Simulation summary

[optB88-vdW//rev-vdW-DF2] BH2 on the (211) surface of rhodium precovered with 10.3 boron atoms per nm², slab cell with a surface area of 1.07 nm² (remark: the same calculation in rev-vdW-DF2 missed its lab check on clean surfaces): formation energy (against BH3(g) and H2(g)) = -2.15 eV, change in adsorption energy from the clean surface (positive if weaker) = 0.19 eV
[HSE06] Si vacancy near the Al2O3/Si(001) interface, interface 1 (upper (001) face of Si, against Al2O3), 4.6 Å into the Si, site coordinated by 4 Si, EF at VBM of Si, Si reference (remark: one site in one model; a nearby site is lower; a lower state of another sort isn't counted; not checked against measurements): formation energy (charge +2) = 3.61 eV
[HISS] interstitial O in the near-interface region of the HfO2/GaN(0001) system, 4.4 Å into the amorphous HfO2 from interface 2, the N face, (000-1), of GaN against HfO2, bonded to 3 Hf + 1 O at charge 0, bonded to 4 Hf at charge -2, Fermi level at the VBM of GaN, against O2 molecules (remark: one site in one model; not converged with the cell's size; not checked against measurements): formation energy (charge -1) = 1.89 eV, formation energy (charge -2) = 2.84 eV
[RPBE//rev-vdW-DF2] SiH3SiH2 adsorbed on Co/Si-terminated CoSi(100) precovered with 3.4 CH2CHCH2 per nm², 1.17 nm² cell (remark: the same calculation in rev-vdW-DF2 missed its lab check on clean surfaces; the layer rearranges into a higher form than its reference, and a lower one may exist): formation energy (against SiH4(g) and H2(g)) = 0.30 eV, change in adsorption energy from the clean surface (positive if weaker) = 1.80 eV
[optB88-vdW//rev-vdW-DF2] Al(N(CH3)2)(dmap) adsorbed on Al/Cu-terminated η2-CuAl(001) (axes b < c < a), dmap: 1-dimethylamino-2-propoxide (remark: the same calculation in rev-vdW-DF2 missed its lab check): formation energy (against Al(s), CH4(g), H2O(g), NH3(g) and H2(g)) = 1.92 eV
[HSE06] Si vacancy near the HfO2/Si(001) interface, 0.3 Å into the Si from interface 2, the lower (001) face of Si against HfO2, at a site bonded to 2 O + 2 Si, Fermi level at the VBM of Si, against Si (remark: one site in one model; includes a wider rearrangement of the stack; not converged with the cell's size; not checked against measurements): formation energy (charge -2) = 3.84 eV
[HISS] self-trapped holes (a peroxide at charge +2) in amorphous In-Ga-Zn oxide (In:Ga:Zn = 1:1:2), on atoms within a few Å of an O site at the top of the valence band, originally bonded to Zn at 1.95 Å, Zn at 2.02 Å, In at 2.12 Å, In at 2.35 Å, Fermi level at the conduction band minimum, against the perfect film (remark: a learned potential made the glass; not checked against measurements, and a related check on crystals missed; one site in one model): formation energy (charge +2) = 4.17 eV
[HSE06] O vacancy near the interface of nitrided SiO2 on 4H-SiC(11-20), 2.6 Å into the amorphous SiO2 from interface 1, at a site bonded to 2 Si, Fermi level at the VBM of 4H-SiC, against O2 molecules (remark: one site in one model; its rebonding leaves an atom further out short of a bond; not converged with the cell's size; not checked against measurements): formation energy (charge +2) = 5.69 eV
[HSE06] interstitial H near the SiO2/Ge(001) interface, 2.4 Å into the amorphous SiO2 from interface 2, bonded to 1 O at charge +1, bonded to 1 H at charge -1, Fermi level at the VBM of Ge, against H2 molecules (remark: one site in one model; the defect moves or rebonds away from this site; not checked against measurements): formation energy (charge 0) = 0.80 eV, formation energy (charge -1) = 0.66 eV
[optB88-vdW//rev-vdW-DF2] Hf(cyclo[C(CH2)CHCHCHCH]) adsorbed on Hf/N-terminated HfN(100) (remark: the same calculation in rev-vdW-DF2 missed its lab check): formation energy (against Hf(s), CH4(g) and H2(g)) = 5.51 eV
[rev-vdW-DF2] COOH* on Ru(0001) bearing 1.3 pre-adsorbed 1,3-cyclohexadiene (chd) molecules per nm², 1.59 nm² cell, chd: 1,3-cyclohexadiene (remark: this method missed its lab check on clean surfaces; the search may have missed a lower arrangement of the layer): formation energy (against H2O(g), CH4(g) and H2(g)) = 0.98 eV
[r2SCAN] near-interfacial H_i defect in an a-La2O3/a-HfO2 stack, 5.2 Å from interface 1 in a-HfO2, bonded to 1 O for q = +1 and to 3 Hf for q = -1, EF at the VBM of a-La2O3, relative to H2 molecules (remark: one site in one model; not checked against measurements): formation energy (charge +1) = -1.52 eV, formation energy (charge -1) = 3.07 eV
[optB88-vdW//rev-vdW-DF2] CH2C(CH2)N adspecies on the Al termination of NiAl(100) (remark: the same calculation in rev-vdW-DF2 missed its lab check): formation energy (against CH4(g), NH3(g) and H2(g)) = 0.49 eV
[rev-vdW-DF2] SiHCl2 adsorbed on F-precovered (11.7 nm⁻²) Si-terminated NbSi2(10-12), slab cell with a surface area of 1.53 nm² (remark: this method missed its lab check on clean surfaces; the surface itself rearranges; the layer has a lower arrangement that the search missed; may include a further rebuilding of the surface): formation energy (against HCl(g), SiH4(g) and H2(g)) = -2.52 eV
[optB88-vdW//rev-vdW-DF2] atomic Si adsorbed on Si-terminated IrSi(011) (axes b < a < c) precovered with 12.7 Si per nm², 1.57 nm² cell (remark: the same calculation in rev-vdW-DF2 missed its lab check on clean surfaces; the surface itself rearranges): formation energy (against SiH4(g) and H2(g)) = -0.07 eV, change in adsorption energy from the clean surface (positive if weaker) = 0.52 eV
[r2SCAN] interstitial Cl in amorphous In-Ga-Zn oxide (In:Ga:Zn = 10:1:1), at a site where it rests at charge -1 as a chloride ion, with Cl bonded to In at 2.64 Å, In at 2.72 Å, In at 2.94 Å, Fermi level at the conduction band minimum, against ½Cl2 (remark: a learned potential made the glass; not checked against measurements; one site in one model; includes a lasting rearrangement of the glass): formation energy (charge -1) = -0.76 eV
[r2SCAN+rVV10//rev-vdW-DF2] SiH2I adsorbed on Ni/Si-terminated NiSi(111) precovered with 8.6 CO per nm², 1.16 nm² cell (remark: the same calculation in rev-vdW-DF2 missed its lab check on clean surfaces; the surface itself rearranges; the layer rearranges into a higher form than its reference, and a lower one may exist): formation energy (against SiH4(g), HI(g) and H2(g)) = -1.01 eV, change in adsorption energy from the clean surface (positive if weaker) = 0.94 eV
[r2SCAN] interstitial Si near the interface of Si4O5N2 on Si(001), 1.2 Å into the Si from interface 1, bonded to 1 N + 1 O + 1 Si at charge +2, bonded to 1 N + 3 Si at charge 0, Fermi level at the VBM of Si, against Si (remark: one site in one model; not checked against measurements): formation energy (charge +2) = 2.77 eV, formation energy (charge +1) = 2.89 eV, formation energy (charge 0) = 3.00 eV
[HISS] Zn on Al's site near the interface of amorphous Al2O3 on amorphous InGa3Zn2O8, 1.3 Å into the amorphous Al2O3 from interface 2, at a site bonded to 4 O, Fermi level at the VBM of amorphous InGa3Zn2O8, against hcp Zn and fcc Al (remark: one site in one model; a hybrid's energy for a metal is a doubtful reference; not checked against measurements): formation energy (charge +1) = 4.92 eV, formation energy (charge -1) = 7.94 eV
[r2SCAN+rVV10//rev-vdW-DF2] SiCl adsorbed on Ru/Si-terminated CsCl-type RuSi(110) precovered with 6.2 P per nm², 0.97 nm² cell (remark: the same calculation in rev-vdW-DF2 missed its lab check on clean surfaces): formation energy (against SiH4(g), HCl(g) and H2(g)) = -1.17 eV, change in adsorption energy from the clean surface (positive if weaker) = 0.41 eV
[r2SCAN] interstitial H near the Al2O3/Ge(001) interface, 6.8 Å into the Ge from interface 2, the lower (001) face of Ge against Al2O3, bonded to 2 Ge at charge +1, bonded to 1 Ge at charge -1, Fermi level at the VBM of Ge, against H2 molecules (remark: one site in one model; not checked against measurements): formation energy (charge +1) = 1.36 eV, formation energy (charge -1) = 1.70 eV
[HISS] N_O near the a-Al2O3/a-InGaZnO4 interface, 6.6 Å into the amorphous InGaZnO4 from interface 2, at a site bonded to 2 Ga + 1 In + 1 Zn, Fermi level at the VBM of amorphous InGaZnO4, against N2 molecules and O2 molecules (remark: one site in one model; includes a wider rearrangement of the stack; not converged with the cell's size; an unsure charge correction; its depth differs with its charge; not checked against measurements): formation energy (charge +2) = 0.31 eV
[r2SCAN] low-density a-InGaZnO4 (4.75 g/cm³) with interstitial F, site where it relaxes to a fluoride ion in charge state -1, F coordinated to two In atoms at 2.14 and 2.22 Å, EF at the CBM, relative to ½F2 (remark: a learned potential made the glass; not checked against measurements; one site in one model): formation energy (charge -1) = -3.37 eV
[RPBE//rev-vdW-DF2] hydrogen adatom on Si-terminated NiSi2(111) bearing 13.0 preadsorbed Si atoms per square nanometre, slab cell with a surface area of 1.15 nm² (remark: the same calculation in rev-vdW-DF2 missed its lab check on clean surfaces): formation energy (against H2(g)) = -0.26 eV, change in adsorption energy from the clean surface (positive if weaker) = -0.04 eV
[rev-vdW-DF2] HCOO adsorbed on Mo(321) precovered with 10.8 F per nm², 1.11 nm² cell (remark: this method missed its lab check on clean surfaces): formation energy (against H2O(g), CH4(g) and H2(g)) = 1.04 eV, change in adsorption energy from the clean surface (positive if weaker) = 1.47 eV
[RPBE//rev-vdW-DF2] CoCl adsorbed on Si-terminated CoSi2(111) precovered with 3.6 N(CH3)2 per nm², 1.12 nm² cell (remark: the same calculation in rev-vdW-DF2 missed its lab check on clean surfaces): formation energy (against Co(s), HCl(g) and H2(g)) = -1.03 eV, change in adsorption energy from the clean surface (positive if weaker) = -0.08 eV
[HSE06] one Si atom replacing C in the vicinity of the Al2O3/4H-SiC(0001) interface, 0.5 Å into the 4H-SiC from interface 2, the C face, (000-1), of 4H-SiC against Al2O3, at a site bonded to 1 O + 3 Si, Fermi level at the VBM of 4H-SiC, against Si and graphite (remark: one site in one model; not checked against measurements): formation energy (charge +2) = 0.21 eV, formation energy (charge 0) = 0.92 eV
[optB88-vdW//rev-vdW-DF2] RhCl(CO) adsorbed on Si-terminated MnP-structured RhSi(011) (b < a < c) precovered with 3.8 Cl nm⁻², slab cell with a surface area of 1.58 nm² (remark: the same calculation in rev-vdW-DF2 missed its lab check on clean surfaces): formation energy (against Rh(s), CH4(g), H2O(g), HCl(g) and H2(g)) = 0.12 eV
[HISS] O vacancy near the amorphous HfO2/amorphous In2O3 interface, with the Fermi level at the a-In2O3 VBM and O2 molecules as reference state, 2.0 Å into a-HfO2 from interface 1, bonds to 3 hafnium and 1 indium (remark: one site in one model; not checked against measurements): formation energy (charge 0) = 4.93 eV
[HISS] O vacancy near the interface of SiO2 on Si3N4 (model 2), at a depth of 0.6 Å in amorphous SiO2 from interface 1, 2-fold coordinated by Si, EF = E_VBM of a-Si3N4, relative to molecular O2 (remark: one site in one model; not checked against measurements): formation energy (charge +2) = 3.66 eV, formation energy (charge +1) = 4.86 eV, formation energy (charge 0) = 6.01 eV, formation energy (charge -1) = 9.99 eV, formation energy (charge -2) = 15.38 eV
[r2SCAN+rVV10//rev-vdW-DF2] SiBrCH3 on the Si/Ti-terminated C54 TiSi2(131) surface (a < b < c setting) (remark: the same calculation in rev-vdW-DF2 missed its lab check; some starts fell apart, so it may be short-lived): formation energy (against CH4(g), SiH4(g), HBr(g) and H2(g)) = -1.89 eV
[HSE06] hydrogen interstitial defect in a-In-Zn-O, In/Zn = 2/1, mean over 8 sites with 3 In around the hydroxyl's O, Fermi level at the conduction band minimum, against ½H2 (remark: a learned potential made the glass; not checked against measurements): formation energy (charge +1) = -1.20 eV